r2SCAN gives a neutral Be vacancy in ZnBe3Se4 (space group P-43m) (Be-rich) an E_form of 3.81 eV. r2SCAN predicts that neutral V_W in La2W3O12 (space group C2/c) (site 4e at 0 0.88 0.25, W-rich) has an E_form of 12.05 eV. r2SCAN predicts that neutral V_H in NH4BPO4F (space group P213) (site 4a at 0.2 0.2 0.2, H-rich) has an E_form of 2.98 eV. r²SCAN+rVV10 gives neutral V_Se in Sb16Se21S3 (space group P-1) (site 2i at 0.14 0.45 0.71, Se-rich) an E_form of 1.53 eV. r2SCAN gives neutral V_B in BaB12H12 (space group P31c) (site 6c at 0.21 0.7 0.26, B-rich) an E_form of 3.90 eV. r2SCAN predicts that neutral V_O in SrNb8O14 (space group Pbam) (site 4h at 0.23 0.68 0.5, O-rich) has an E_form of 5.12 eV. r2SCAN predicts that a neutral Ag vacancy in AgAlO2 (space group P63/mmc) (Ag-rich) has an E_form of 1.45 eV. r2SCAN predicts that neutral V_Ca in CaCu4Al8 (space group I4/mmm) (Ca-rich) has an E_form of 2.11 eV. r2SCAN predicts that a neutral Zn vacancy in La2ZnRhO6 (space group P21/c) (Zn-rich) has an E_form of 3.60 eV. r²SCAN+rVV10 gives a neutral S vacancy in In2TeS4 (space group I4/m) (S-rich) an E_form of 1.67 eV. r2SCAN gives neutral V_Co in CoNiSi (space group Pnma) (Co-rich) an E_form of 0.93 eV. r2SCAN predicts that neutral V_Nb in CrB-type NbB (space group Cmcm) (Nb-rich) has an E_form of 4.94 eV. r2SCAN gives neutral V_O in LTO La2CuO4 (site 8e at 0.25 0.49 0.25, O-rich) an E_form of 3.22 eV. r²SCAN+rVV10 gives neutral V_Te in rock-salt HoTe (space group Fm-3m) (Te-rich) an E_form of 3.04 eV. r2SCAN gives a neutral Si vacancy in Si2ON2 (space group Cmc21) (Si-rich) an E_form of 12.36 eV. r2SCAN gives a neutral O vacancy in HfSnO4 (space group Cmmm) (site 4i at 0 0.31 0, O-rich) an E_form of 4.92 eV.